Hg3Zn3Se4Te2 (P3m1)
functional: HSE06
computed Eg^dir: 0.560 eV

InScB2N4 (P3m1)
functional: HSE03
computed Eg^dir: 2.192 eV
median of the energy distribution of optical transitions: 7.584 eV

Rb2ZrI3Br3 (R-3m), at 1 GPa
functional: DD-r2SCANH
computed Eg^dir: 3.641 eV

carbon disulfide (Cmce)
functional: QSGW
computed Eg^dir: 6.495 eV

hafnium titanate (P212121)
functional: HSEsol
computed Eg^dir: 4.227 eV

MgSn2Se3 (magnesium tin selenide) (Immm)
functional: PBEsol
remark: doubtful: the gap is so narrow that the bands may be crossed or inverted
computed Eg^dir: 0.516 eV

C18H22Al2O4Se2 (P-1), at 4 GPa
functional: HSE06+D3
computed Eg^dir: 4.547 eV

In5AlP5Sb (Pmm2)
functional: M08-SO
computed Eg^dir: 2.478 eV

In3Al3As2Sb4 (P3m1), on the lattice of Ga3Al3As2Sb4
functional: HSE06
computed Eg^dir: 0.515 eV

TlC4O2F2 (P-1)
functional: HSE06
computed Eg^dir: 4.140 eV

tetragonal SrZrO3 (I4/mcm), at 3 GPa
functional: HSE06
computed Eg^dir: 5.382 eV

YSc3In2N6 (yttrium scandium indium nitride) (Amm2)
functional: rSCAN
computed Eg^dir: 1.284 eV

SrCaCu4O6 (strontium calcium copper oxide) (P21/m)
functional: r2SCAN0
remark: doubtful
computed Eg^dir: 1.187 eV

SrIrGaO6 (strontium iridium gallium oxide) (P312)
functional: HSE06
remark: doubtful
computed Eg^dir: 0.888 eV

C6FI2N3O6 (C2), +1% uniaxial strain along [001]
functional: rVV10
computed Eg^dir: 1.791 eV

C22H12S2 (P21), +3% shear strain between [010] and [100]
functional: HSE06+D3(BJ)
remark: doubtful: the cells may differ in a second way, such as a distortion that only some of them made, so their differences needn't come from the stated change
computed Eg^dir: 2.009 eV
reciprocal of the direction-averaged inverse hole effective mass: 1.467 m_e

Ba2PdSe (barium palladium selenide) (R-3m)
functional: r2SCAN+rVV10
computed Eg^dir: 1.033 eV

silver gallium selenide (P-4m2)
functional: r²SCAN
computed Eg^dir: 0.327 eV
observed: AgGaSe2 (I-42d): band gap 1.8 eV

BaTiAs2O8 (P-3), +3% biaxial strain in the (0001) plane
functional: r²SCAN
computed Eg^dir: 3.280 eV

Ga3Al2N4P (Cm)
functional: PBEsol
computed Eg^dir: 0.468 eV

CI2Se4 (Pna21), at 2 GPa
functional: rVV10
computed Eg^dir: 1.093 eV

ZnSnAsP (I212121), +3.6% uniaxial strain along [100]
functional: GLLB-SC
computed Eg^dir: 0.671 eV

H2TeNF5 (P21), at 1.5 GPa
functional: HSE06+D3(BJ)
computed Eg^dir: 4.248 eV

Cd2Zn2STe3 (R3m), on the lattice of Mg2Zn2STe3
functional: DSH
computed Eg^dir: 1.350 eV